DFT results

Calculations on the (101) face of NiIn2 (No. 140) (4.2 Å slab) with DFT-PBE yield a surface energy per unit area of 0.72 J/m².

Calculations on the (11-20) face of ordered Cd0.5Hg0.5Te (No. 156) (9.2 Å slab) with DFT (r2SCAN) yield a surface energy per unit area of 0.17 J/m².